## CuAg2Co3 (#156)
r2SCAN results
remark: doubtful: it includes the strain energy of another functional's geometry
formation energy from the elements: 0.3 eV atom⁻¹

## CaAg2H2Cl2 (#123)
LDA results
formation energy from the elements: -0.4 eV atom⁻¹

## SiGe (P3m1)
SCAN results
remark: doubtful: it includes the strain energy of another functional's geometry
formation energy from the elements: 0.0 eV atom⁻¹

## CdMg2Ge3O6 (#8)
PBE results
remark: doubtful: it includes the strain energy of another functional's geometry
formation energy from the elements: -1.5 eV atom⁻¹

## MoTiSe2Te2, 2D sheet
PBEsol+SOC results
remark: doubtful: it includes the strain energy of another functional's geometry
formation energy from the elements: -0.6 eV atom⁻¹

## HfNb2CN2 (P-3m1)
revPBE results
remark: doubtful: it includes the strain energy of another functional's geometry
formation energy from the elements: -1.0 eV atom⁻¹

## TaBiPb2O6 (#25)
TPSS results
remark: doubtful: it includes the strain energy of another functional's geometry
formation energy from the elements: -1.7 eV atom⁻¹

## Y3Ti2AlO9 (P-3m1)
PBE results
formation energy from the elements: -3.0 eV atom⁻¹

## Co6YCeB4 (#191)
PBEsol results
formation energy from the elements: -0.5 eV atom⁻¹

## Al7Rh3TiW (#149)
PBEsol results
remark: doubtful: it includes the strain energy of another functional's geometry
formation energy from the elements: -0.4 eV atom⁻¹

## ZrSeTe, 2D sheet
PET-OMat-S (machine-learned potential) results
formation energy from the elements: -1.1 eV atom⁻¹

## MoPdTe4 (#164)
LDA results
remark: doubtful: it includes the strain energy of another functional's geometry
formation energy from the elements: -0.1 eV atom⁻¹